First-principles data

[r²SCAN] orthorhombic LaGaTe2 [Pmc2_1]: electron effective mass = 0.67 mₑ
[HSE06+D3(BJ)] trigonal HfZr3Se6Te2 [P3m1], (0001) biaxial strain, ε = +0.75%: electronic DOS in a window of about ±0.4 eV centered on the Fermi energy = 0.138 states/eV per atom, E(ε) − E(0) = 1.010 meV/atom, average in-plane stress (tensile positive) = 0.893 GPa
[vdW-DF2] rock-salt PbSe [Fm-3m], -2.4% biaxial strain in the (110) plane (remark: without LO-TO splitting): highest Γ-point phonon frequency = 47 cm^-1 [measured: unstrained PbSe (NaCl type, Fm-3m): zone-centre TO phonon = 44 cm⁻¹ (77 K)]
[GGA-PBEsol] cubic FeGaPb [F-43m] (remark: not the ground state): bulk modulus = 72 GPa
[GGA-PBEsol] Pd2PtTe6 [R-3]: polycrystalline P-wave velocity = 3.551 km/s, S-wave velocity of the polycrystalline material = 1.922 km/s, elastic-constant Debye temperature TD = 221.3 K
[r²SCAN] delafossite CuScO2 [R-3m]: net spin moment = 0.31 μ_B/atom
[r2SCAN+rVV10] HfMoPtS6 [P3m1]: frequency of the lowest Γ-point optical mode (negative values denote imaginary frequencies) = 23.78 cm^-1
[GGA-PBEsol] orthorhombic Rb4Au4Se3S [Imm2]: harmonic mean of the directional hole effective masses = 0.767 mₑ, highest zone-center phonon frequency of the computed cell = 328.7 cm^-1, RbAuS–RbAuSe mixing energy (Cmcm endmembers as reference) = 1.050 meV/atom